According to r2SCAN+U, orthorhombic CuNb<sub>2</sub>O<sub>6</sub> (space group #60) has a lowest optic-mode frequency ω<sub>opt</sub>,min of 66 1/cm.
According to r2SCAN, triclinic LaO<sub>20</sub>Zr<sub>9</sub> (space group #1) has a lowest optic-mode frequency ω<sub>opt</sub>,min of 90 1/cm.
At the r2SCAN+U level, monoclinic CaCrLaO<sub>6</sub>Ti (space group #7) shows a lowest optic-mode frequency ω<sub>opt</sub>,min of 93 1/cm.
According to r2SCAN+rVV10, monoclinic Bi<sub>4</sub>S<sub>5</sub>Te (space group #12) has a lowest optic-mode frequency ω<sub>opt</sub>,min of 10 1/cm and a highest optical phonon frequency for q → 0 including the nonanalytic term of 284 1/cm.
At the r2SCAN level, rhombohedral O<sub>3</sub>Sc<sub>2</sub> (space group #167) shows a lowest optic-mode frequency ω<sub>opt</sub>,min of 209 1/cm and a width of the negative-permittivity region between 770 and 1250 cm⁻¹ of 0 1/cm.
At the r2SCAN+U level, orthorhombic MgO<sub>5</sub>V<sub>2</sub> (space group #63) shows a lowest optic-mode frequency ω<sub>opt</sub>,min of 99 1/cm.
According to r2SCAN+rVV10, rhombohedral InSe<sub>3</sub>Y (space group #160) has a lowest optic-mode frequency ω<sub>opt</sub>,min of 30 1/cm and a highest optical phonon frequency for q → 0 including the nonanalytic term of 266 1/cm.